DFT results

Q: What does DFT-HSE06 give for a Hf–Mg defect pair (Hf_Al–Mg_Al) in 2H-AlN (charge +1, spin 1/2, about Cs symmetry, nucleus: N with 3 Al at 1.91 Å and 1 Mg at 2.18 Å, with the most spin)?
A: The ¹⁴N A-tensor eigenvalue of smallest magnitude is -13.8 MHz, the principal component of A(¹⁴N) with the second-largest magnitude is -13.8 MHz, the largest-magnitude principal value of the ¹⁴N hyperfine tensor is 79.1 MHz and the core spin-polarisation contribution to the ¹⁴N Fermi contact term is -30.8 MHz.

Q: What does DFT-HSE06 give for a Si–Si defect pair (Si_N–Si_N) in beta-Si3N4 (charge +1, spin 1/2, on the N site with 3 Si at a mean 1.73 Å and the N site with 3 Si at a mean 1.73 Å, about C3 symmetry, nucleus: N with 3 Si at 1.72 Å, 6.01 Å from the atom with the most spin) (remark: this charge is never the stable one)?
A: The ¹⁴N A-tensor eigenvalue of smallest magnitude is 0.73 MHz, the principal component of A(¹⁴N) with the second-largest magnitude is 0.73 MHz, the largest-magnitude principal value of the ¹⁴N hyperfine tensor is 1.27 MHz and the core spin-polarisation contribution to the ¹⁴N Fermi contact term is -0.15 MHz.

Q: What does DFT-HSE06 give for Si-site Co (Co_Si) in Si2N2O (Cmc21, no. 36) (charge -2, spin 3/2, about C1 symmetry, nucleus: N with 2 Si at 1.65 Å and 1 Co at 1.96 Å, 1.96 Å from the atom with the most spin, the higher in isotropic coupling's size of 2 such)?
A: The ¹⁴N A-tensor eigenvalue of smallest magnitude is 3.97 MHz, the principal component of A(¹⁴N) with the second-largest magnitude is 4.51 MHz, the largest-magnitude principal value of the ¹⁴N hyperfine tensor is 6.75 MHz and the core spin-polarisation contribution to the ¹⁴N Fermi contact term is -0.63 MHz.

Q: What does DFT-HSE06 give for an O–Si defect pair (O_N–Si_B) in hexagonal BN (at the measured lattice, charge +1, spin 1/2, about Cs symmetry, nucleus: N with 2 B at 1.43 to 1.44 Å and 1 Si at 1.68 Å, 1.68 Å from the atom with the most spin, mean of 2 alike)?
A: The ¹⁴N A-tensor eigenvalue of smallest magnitude is 14.3 MHz, the principal component of A(¹⁴N) with the second-largest magnitude is 14.6 MHz, the largest-magnitude principal value of the ¹⁴N hyperfine tensor is 25.8 MHz and the core spin-polarisation contribution to the ¹⁴N Fermi contact term is -3.26 MHz.